Calculated properties

InScSe2 (space group R-3m)
functional: r²SCAN+rVV10, without spin-orbit coupling, over all directions
electron effective mass m*: 0.94 m0

V4ZnS8 (space group F-43m)
functional: r²SCAN, without spin-orbit coupling, over all directions
electron effective mass m*: 0.77 m0

arsenic monoselenide (AsSe) (space group P2_1/c), carriers: electrons
functional: HSE06 with spin-orbit coupling where it matters, over all directions
electron effective mass m*: 0.37 m0

CsKS (space group F-43m)
functional: r²SCAN+rVV10, without spin-orbit coupling
electron effective mass m*: 0.35 m0

GeSiAs (space group R-3m)
functional: HSE06 with spin-orbit coupling where it matters, over all directions
electron effective mass m*: 0.29 m0

Be3Sn2P4Se (space group I-4m2)
functional: HSE06 with spin-orbit coupling where it matters, over all directions
electron effective mass m*: 0.50 m0

InZn3NS3 (space group R3m)
functional: HSE06 with spin-orbit coupling where it matters, over all directions
electron effective mass m*: 0.18 m0

GaZnYLaGeAsO2 (space group R3m)
functional: HSE06 with spin-orbit coupling where it matters, over all directions
electron effective mass m*: 0.35 m0

In2Zn4As3I5 (space group Amm2)
functional: HSE06 with spin-orbit coupling where it matters
electron effective mass m*: 0.19 m0

Ag2ZnSiO4 (space group I-4)
functional: r²SCAN, without spin-orbit coupling, over all directions
electron effective mass m*: 0.34 m0

AlZnAsSe (space group P3m1)
functional: HSE06 with spin-orbit coupling where it matters, over all directions
electron effective mass m*: 0.16 m0

HfO2 (space group P42/nmc)
functional: r²SCAN, without spin-orbit coupling, over all directions
electron effective mass m*: 0.96 m0

Nb2NaRbSe4 (space group P6_3/mmc), carriers: electrons
functional: HSE06 with spin-orbit coupling where it matters, over all directions
electron effective mass m*: 0.91 m0

ZnSi7P2 (space group P-4m2), carriers: electrons
functional: HSE06 with spin-orbit coupling where it matters, over all directions
electron effective mass m*: 0.60 m0

PtGeS (space group Pca2_1), carriers: electrons
functional: HSE06 without spin-orbit coupling, over all directions
electron effective mass m*: 0.26 m0

BeAg2SiO4 (space group Pc)
functional: HSE06 with spin-orbit coupling where it matters
electron effective mass m*: 0.44 m0

InO4N (space group R-3), carriers: electrons
functional: HSE06 with spin-orbit coupling where it matters
electron effective mass m*: 0.71 m0

calcium scandium germanate (Ca3Sc2Ge3O12) (space group Ia-3d)
functional: r²SCAN, without spin-orbit coupling, over all directions
electron effective mass m*: 0.48 m0

La2PbS4 (space group I-42d)
functional: HSE06 with spin-orbit coupling where it matters
electron effective mass m*: 0.60 m0

Na2GeS3 (space group P2_1/c)
functional: r²SCAN, without spin-orbit coupling, over all directions
electron effective mass m*: 0.73 m0

Al2HgTe4 (space group I-4), carriers: both
functional: HSE06 with spin-orbit coupling where it matters
electron effective mass m*: 0.26 m0

NH4AlGeO4 (space group I-4)
functional: r²SCAN, without spin-orbit coupling, over all directions
electron effective mass m*: 0.48 m0

LaBi2Te4I (space group P3m1), carriers: electrons
functional: HSE06 with spin-orbit coupling where it matters, over all directions
electron effective mass m*: 0.24 m0

LuCuZn2Te4 (space group R3m), carriers: electrons
functional: HSE06 with spin-orbit coupling where it matters
electron effective mass m*: 0.46 m0

HfAs2O7 (space group P21/c)
functional: r²SCAN
electron effective mass m*: 0.58 m0

GaBeAsTe (space group P3m1), carriers: electrons
functional: HSE06 with spin-orbit coupling where it matters, over all directions
electron effective mass m*: 0.17 m0

indium sulfide iodide (InSI) (space group R3m)
functional: HSE06 with spin-orbit coupling where it matters, over all directions
electron effective mass m*: 0.43 m0

zinc tin nitride (ZnSnN2) (space group P-4m2)
functional: HSE06 with spin-orbit coupling where it matters, over all directions
electron effective mass m*: 0.12 m0

GaBeNS (space group R3m)
functional: HSE06 with spin-orbit coupling where it matters, over all directions
electron effective mass m*: 0.37 m0

SrTl2Te2 (space group R-3m), carriers: both
functional: HSE06 with spin-orbit coupling where it matters, over all directions
electron effective mass m*: 0.34 m0

Zr3Ni2S6 (space group R3)
functional: r²SCAN+rVV10, without spin-orbit coupling, over all directions
electron effective mass m*: 0.85 m0

Li2SiAs2 (space group Fdd2), carriers: both
functional: HSE06 with spin-orbit coupling where it matters, over all directions
electron effective mass m*: 0.50 m0